DFT results

SnPtMg in R-3m (wavelength: 633, thickness: 10) was studied in r2SCAN, from the optical spectrum, where its plasma energy of the free electrons equals 5.67 eV.
Within r2SCAN, from the optical spectrum, Ga5NiLu in P4/mmm is found to have a plasma energy of the free electrons of 6.11 eV.
Within r2SCAN, from the optical spectrum, Hg2Ba2As in R-3m is found to have a plasma energy of the free electrons of 2.37 eV.
Within r2SCAN, from the optical spectrum, CsRu2As2 in I4/mmm is found to have a plasma energy of the free electrons of 3.03 eV.
BaCu2Ga in R-3m was studied in r2SCAN, from the optical spectrum, where its plasma energy of the free electrons equals 5.21 eV.
Within r2SCAN, from the optical spectrum, tetragonal YSi2 is found to have a plasma energy of the free electrons of 5.61 eV.
Within r2SCAN, from the optical spectrum, B2 GaCo in Pm-3m is found to have a plasma energy of the free electrons of 4.63 eV.
Ge2SbTe2 in I4/mmm was studied in r2SCAN, from the optical spectrum, where its plasma energy of the free electrons equals 1.79 eV.
Within r2SCAN, from the optical spectrum, Pd2BaP4 in I4/mmm is found to have a plasma energy of the free electrons of 2.92 eV.
AuRbCs in C2/m was studied in r2SCAN, from the optical spectrum, where its plasma energy of the free electrons equals 2.00 eV.
SnIn4 in P3m1 was studied in r2SCAN+rVV10, from the optical spectrum, where its plasma energy of the free electrons equals 8.82 eV.
ZnPtSi in Pnma was studied in r2SCAN, from the optical spectrum, where its plasma energy of the free electrons equals 7.08 eV.
Within r2SCAN, from the optical spectrum, CuBa in P63/mmc is found to have a plasma energy of the free electrons of 2.83 eV.
Within r2SCAN, from the optical spectrum, Pt4MoTa in Pmmm is found to have a plasma energy of the free electrons of 5.84 eV.
Bi7PdNa8Sb2 in Pmma (wavelength: 633, thickness: 10) was studied in r2SCAN+rVV10, from the optical spectrum, where its plasma energy of the free electrons equals 6.28 eV.
NbIn2HgF6 in R-3 was studied in r2SCAN+rVV10, from the optical spectrum, where its plasma energy of the free electrons equals 3.55 eV.